{"formula": "monoclinic AlGaSe3", "sg": "Cc", "xc": "r2SCAN meta-GGA", "direction-averaged hole mass mh (harmonic mean) [m_e]": 0.549, "mixing enthalpy with respect to I41md Ga2Se3 and I41md Al2Se3 [meV/atom]": 2.489}
{"formula": "Ga2Al3N4P", "sg": "R3m", "case": "neutral N vacancy (site 2 of 4), 30-atom cell, from the pure elements", "xc": "DFT-LDA", "remark": "doubtful: it includes the strain energy of another functional's geometry", "energy of formation [eV]": 3.7}
{"formula": "BaBi3", "sg": "Pm-3m", "case": "(311) surface, 9.1 Å film", "xc": "DFT (PBEsol)", "remark": "doubtful", "electronic density of states near the Fermi level (within about 0.2 eV) [states/eV per atom]": 0.416}
{"formula": "tetragonal Ca2Cu4GaSi3", "sg": "P-4m2", "case": "neutral antisite calcium on the copper sublattice (Ca_Cu) (site 1 of 3), 30-atom simulation cell, with respect to the elemental phases", "xc": "r2SCAN+SOC", "remark": "doubtful", "energy of formation [eV]": 2.1}